Calculated properties

## Al2CoIr(110) in P4/mmm, 4.1 Å slab
DFT-HSE06 results
computed bandgap energy: 0.00 eV

## Cu4Ni3 in C2/m
DFT-PBEsol results
total magnetic moment per atom: 0.05 μB per atom

## Al3GaPAs3 in Amm2, lead at the aluminum position (next to 4 As), 1/18 substitution
DFT-HSE06 results
remark: doubtful: it includes the strain energy of another functional's geometry
substitution energy: 2.79 eV

## CaPbTi2O6 in Amm2, neutral O vacancy (site 1 of 4), 30-atom cell
HISS results
computed width of the largest electronic gap close to EF: 3.012 eV
computed energy of the lowest unoccupied state relative to the highest occupied state: 1.267 eV

## AlIn2P2As in P3m1
M08-HX results
computed width of the largest electronic gap close to EF: 3.595 eV
computed energy of the lowest unoccupied state relative to the highest occupied state: 3.595 eV

## CuF3, oxygen at the fluorine position in a sheet, 1/24 substitution
DFT-r2SCAN results
substitution energy: 2.72 eV

## AlAu6La2 in P-3m1, neutral gold-on-lanthanum antisite, 27-atom supercell, elemental reference states
rMS-RPBEl results
remark: doubtful: it includes the strain energy of another functional's geometry
defect formation energy: 3.62 eV

## ZnCdMg2O4 in Cm
optPBE-vdW results
computed bandgap energy: 1.33 eV

## HgZn5Se4Te2 in P31m
Stillinger-Weber (force field) results
bulk modulus K: 69 GPa

## VLuO3(100) in Pnma, 8.3 Å slab
DFT-PBEsol results
remark: doubtful: the result may have an error that comes from the set-up or the analysis
maximum site-projected spin moment: 1.511 μ_B

## YCu2BiO2Se2 in P4mm, Br substituting for Se (site 1 of 2), 1 in 8
DFT-HSE06 results
remark: doubtful: the cell, or its vacuum, may be too small for this result
substitution energy: 1.25 eV

## Ca6O5F in C2/m, (010) surface, 10.1 Å film
DFT-r2SCAN results
average nearest-neighbor distance ⟨dNN⟩: 2.301 angstrom
film thickness (nucleus to nucleus): 8.853 angstrom
separation of the closest pair of atoms: 2.194 angstrom